Simulation summary

Within RPBE//rev-vdW-DF2, the reaction HI* + O* → OH* + I* on Si-terminated MnP-type RhSi(011) (axes b < a < c) (remark: probably too high; no saddle, as the path falls straight to the products; the top lies below the separated reactants or products) is found to have an energy of the highest point on the proposed path relative to the reactants adsorbed separately of -0.31 eV.
Within ωB97M-V/SMD//B3LYP-D4 with no outer waters, Sb(HO<sub>2</sub>)<sub>2</sub>(OH)<sub>4</sub>⁻ (aq) (octahedral, singlet, ligand bound by 2 O, protonated at O ×2; ligand, in any protonation state: peroxide) is found to have a Sb partial atomic charge (IAO) of 2.36 e, an average net charge per HO<sub>2</sub> ligand from IAO population analysis of -0.58 e, a mean IAO partial charge on the OH ligands of -0.55 e and a max q<sub>IAO</sub>(H) of 0.420 e.
Within PBEsol + Boltzmann transport with a constant relaxation time, C14 Laves phase CaLi<sub>2</sub> (P6<sub>3</sub>/mmc) (geometry optimized at the r²SCAN level) (remark: the same calculation in r2SCAN missed its lab check on Hall coefficients for a constant mean free path; a component's sign depends on the scattering that is assumed) is found to have a low-field Hall coefficient R<sub>0</sub> for H ∥ a at T = 295 K of -1.72 ×10⁻¹⁰ m³/C, a low-field ordinary Hall coeff. (295 K, B ∥ c, n-type negative) of -1.66 ×10⁻¹⁰ m³/C and an ordinary Hall coefficient R<sub>0</sub> in the weak-field limit at 295 K, averaged over directions (negative for electron-like carriers) of -1.70 ×10⁻¹⁰ m³/C.
the displacement of H<sub>2</sub>O from neutral [WCl<sub>5</sub>(H<sub>2</sub>O)] by Cl⁻ in water to give the [WCl<sub>6</sub>]⁻ anion was studied in ωB97M-V/SMD//B3LYP-D4 with no outer waters (remark: this method missed its lab check; the method's mean absolute error on like measurements is 8.1 log units; a structure keeps a stray imaginary mode), where its log10 K<sub>assoc</sub> at T = 25 °C equals 10.7 and its ΔG° of reaction at 25 °C equals -61.2 kJ mol⁻¹.
Within r2SCAN+rVV10, monoclinic (P21/c) Hf0.5Zr0.5O2 (clamped to the polar phase's (111) plane at +2% biaxial strain, in its own lowest orientation, one quasi-random Hf16Zr16O64 cell) is found to have an effective coordination number (ECN) of Hf of 6.7, a mean bond length around Hf of 2.127 Å, an effective coordination number (ECN) of Zr of 6.7, a mean bond length around Zr of 2.139 Å, an effective coordination number (ECN) of O of 3.4 and a mean bond length around O of 2.130 Å.
Within RPBE//r2SCAN+rVV10, the reaction Al(OCH3)* + F* + CH3OH(g) → Al(OCH3)2* + HF(g) at a top Al atom (originally bonded to 3 O and 3 F) on fluorinated (0001)-oriented alpha-phase Al<sub>2</sub>O<sub>3</sub>, fluorine areal density 15.3×10¹⁴ cm⁻² (1.37 nm² slab cell) (remark: not checked against measurements; a state may be metastable) is found to have a ligand uptake energy (negative = exothermic) of 0.72 eV.
AlMe2Cl adsorbed on hydroxylated MgO(111), with 13.1 bridging OH per nm² (intact molecule, surface coverage 1.09 nm^-2) was studied in ωB97M-V//r2SCAN+rVV10 (remark: not checked against measurements; counts from the monomer, though the vapour can be largely dimers), where its adsorption energy (negative if bound) equals -2.04 eV.
Within r2SCAN meta-GGA, oxygen-vacancy–fluorine complex near the amorphous SiO<sub>2</sub>/amorphous InGaZnO<sub>4</sub> interface (model no. 2) (d<sub>int</sub> = 1.3 Å (in a-InGaZnO<sub>4</sub>, from interface #2)) (remark: one site in one model; shallow levels aren't counted) is found to have a stable charge state q for any E<sub>F</sub> in the a-InGaZnO<sub>4</sub> gap of 1 e.
a Pca2_1 ZrO<sub>2</sub> (101) slab in vacuum (7 cation layers) (bare slab, polar direction along c) was studied in LDA on r2SCAN+rVV10 geometries (remark: not checked against measurements), where its relative energy of the parent bulk polymorph, referenced to bulk monoclinic P21/c equals 40.1 meV per cation.
An In atom (bonded to 6 O at 2.11 to 2.34 Å) in amorphous indium gallium zinc oxide with an atomic ratio of In:Ga:Zn = 4:1:1 (defect-free quenched configuration #3) was studied in r2SCAN meta-GGA (remark: such values missed their lab check, which had only other elements; a learned potential made the glass), where its nuclear quadrupole interaction constant C_Q(¹¹⁵In) equals -206 MHz and its EFG asymmetry parameter η equals 0.41.
the reaction Rh(hfac)(CO)2* + O* → Rh(CO)2* + CF3C(O)2CHC(CF3)O* on Rh(111) (hfac: hexafluoroacetylacetonate) was studied in optB88-vdW//rev-vdW-DF2 (remark: this method puts whole depositions too far uphill), where its reaction energy at infinite separation of the adsorbed species equals 1.03 eV.
the anatase polymorph of TiO<sub>2</sub> with 2 O-site vacancies and substitution of 4 Ti by Al per 8 formula units (lowest in energy of the arrangements tried, cell shape and volume relaxed, space group P1) was studied in r2SCAN+rVV10 (remark: not checked against measurements; the anatase cell is probably only metastable; the anatase cell is partly reconstructed), where its mean bond distance around Ti equals 1.885 Å, its ECN of Ti equals 4.7, its mean bond distance around Al equals 1.831 Å and its ECN of Al equals 4.7.